{"compound": "Al on the Si site at the coincidence interface between tetragonal MoSi₂(110) and Ti-terminated TiN(111)", "system": "area per solute 0.71 nm², supercell with 4:9 surface cells, rotation angle 0.1°, in-plane strains in TiN of 0.9% and 0.6%", "method": "DFT (r2SCAN)", "remark": "not checked against measurements; an idealized interface, with no sites tried inside the TiN; the conductor would break within itself first", "E_seg^surf for solute left on TiN after separation (reference: substitutional site in bulk MoSi₂, negative if bound) [eV]": 1.14}
{"compound": "Cl substituting for Si at the coincidence interface of tetragonal MoSi2(110) with β-Si3N4(0001)", "system": "area per solute 0.53 nm², supercell with 3:1 surface cells, rotation angle 29.9°, in-plane strains in Si₃N₄ of 3.1% and 2.8%", "method": "DFT (r2SCAN)", "remark": "not checked against measurements; an idealized interface, with no sites tried inside the Si3N4; the fracture surfaces are metastable", "EFS^seg, bulk MoSi₂ substitutional site to MoSi₂ fracture surface (negative if bound) [eV]": -4.88}
{"compound": "Si substituting for Mo at the coincidence interface of tetragonal MoSi2(110) with N-terminated wurtzite AlN(000-1)", "system": "one antisite atom per 0.71 nm², matched at 4:9 surface cells, rotated by 0.1°, AlN strained by -2.8% and -3.1%", "method": "DFT (r2SCAN)", "remark": "not checked against measurements; an idealized interface, with no sites tried inside the AlN; the conductor would break within itself first; the fracture surfaces are metastable; includes a transfer of charge that parted faces wouldn't have", "free-surface segregation energy from a substitutional site in bulk MoSi2 (negative if bound) (antisite atom on the AlN fracture surface) [eV]": -10.20}
{"compound": "Mo substituting for Si at the coincidence interface of tetragonal MoSi2(110) with two sheets of graphene", "system": "4:13 surface-cell matching with a 13.9° twist, graphene strained in plane by 2.1% and 1.8%, one antisite per 0.71 nm²", "method": "r2SCAN+rVV10", "remark": "not checked against measurements; an idealized interface, with no sites tried inside the graphene; may not be fully relaxed", "ΔE_seg^s, bulk MoSi₂ substitutional site → MoSi₂ fracture surface, antisite atom (negative if segregation is favored) [eV]": -3.00}
{"compound": "S substituting for Si at the metastable form of the coincidence interface of tetragonal MoSi2(110) with O-terminated α-quartz SiO2(0001)", "system": "one solute atom per 1.59 nm², matched at 9:7 surface cells, rotated by 19°, SiO2 strained by 4.4% and 4%", "method": "DFT (r2SCAN)", "remark": "not checked against measurements; an idealized interface, with no sites tried inside the SiO2; the partner has distorted; the clean interface may be only metastable; the host has moments that may be an artifact; the conductor would break within itself first; the fracture surfaces are metastable; the bare oxygen-rich face may have a lower form", "EFS^seg, bulk MoSi₂ substitutional site to MoSi₂ fracture surface (negative if bound) [eV]": -3.95}